YScIn2N4 in Fmmm, #69, uniaxial strain ε = -1.5% along [010] by GGA-PBE => harmonic mean of the directional hole effective masses 0.506 m_e, E_strained − E_unstrained 1.909 meV per atom, σ_uniaxial (tensile > 0) -3.061 GPa